Within PBEsol on HSE06 geometries, the boron–gold complex (B_{Si}–Au_{Si}) in diamond cubic Si (space group Fd-3m) (charge 0, spin 1, about C1 symmetry, nucleus: Au with 1 B at 2.27 Å and 3 Si at 2.47 to 2.49 Å, part of the defect, 2.27 Å from the atom with the most spin) (remark: transition-metal guests' couplings missed their lab check; the ground state is unsure; the orbital term is left out, and may be large) is found to have an isotropic ¹⁹⁷Au hyperfine coupling a of 17.9 MHz and an axial ¹⁹⁷Au hyperfine coupling b (A∥ = a + 2b) of -6.78 MHz.